Calculated properties

| Formula | System | Method | Remark | Minimum bond distance r_min(W–W) [Å] | Largest bonded W–W distance [Å] | Tungsten–carbon bond distance to the adsorbate [Å] | Tungsten–aluminum bond distance to the adsorbate [Å] |
|---|---|---|---|---|---|---|---|
| bare W(110) | surface W atom (bonded to 10 W, and to C and Al of the adsorbate; 0.1 Å above the adsorbate-free surface's top heavy atom) beside the adsorbed product of the step AlHMe2 → AlMe2* + H*, coverage 0.88 per nm² | r2SCAN+rVV10 | the product may have lower forms | 2.71 | 3.24 | 2.50 | 2.67 |